{"formula": "unsupported 2-cation-layer (010) slab cleaved from ferroelectric o-Hf0.5Zr0.5O2 (Pca21)", "case": "polar c axis, layer-by-layer Hf/Zr ordering, no adsorbates", "xc": "one-shot HSE06 on r²SCAN+rVV10 orbitals and geometries", "remark": "not checked against measurements; the film left that phase as it relaxed, and what it became depends on the search; the k-mesh can miss a band edge", "two-surface average ionization energy (IE) [eV]": 8.43, "electron affinity χ (two-surface average) [eV]": 3.28, "computed band gap (counting any surface states) [eV]": 5.15}
{"formula": "a free-standing (100) film of 8 cation layers cut from tetragonal (P42/nmc) ZrO2", "case": "indexed on a 3.6 × 3.6 × 5.2 Å cell, with 1 × (O replaced by 2 Cl) on each face per 37 Å² cell", "xc": "one-shot HSE06 on r²SCAN+rVV10 orbitals and geometries", "remark": "this method missed its lab check; the k-mesh can miss a band edge", "E_vac − E_VBM(bulk) averaged over both surfaces [eV]": 9.71}
{"formula": "free-standing HfO2 slab (parent phase: monoclinic P21/c, orientation: (111), cation layers: 5)", "case": "5 H2O(ads) per side per cell, cell area 49 Å²", "xc": "one-shot HSE06 on r²SCAN+rVV10 orbitals and geometries", "remark": "this method missed its lab check; some molecules are loosely bound and turn easily; sensitive to the arrangement of H; the k-mesh can miss a band edge", "E_vac − E_VBM(bulk) averaged over both surfaces [eV]": 6.08}